Calculated properties

## rhombohedral TaAlK₄Cl₁₂ (space group R3̄m), +1.6% biaxial strain parallel to (101̄0)
PBEsol results
average volume per atom: 27 Å³/atom

## tetragonal NbZrN₂ (space group P4/mmm)
PBE results
a: 3.187 Å
length of lattice vector c: 4.509 Å
ρ: 7.692 g/cm^3
average distance from each atom to its closest neighbor: 2.254 Å
shortest N–neighbor distance in the first coordination shell: 2.254 Å
d_max from N to its first coordination shell: 2.254 Å